DFT results

At the MACE-MPA-0 (machine-learned potential) level, a neutral S vacancy (site 4 of 7) in Ta3MoS7Se [R3m] (36-atom cell, from the pure elements) (remark: doubtful: it includes the strain energy of another functional's geometry) shows a formation energy of 2.43 eV.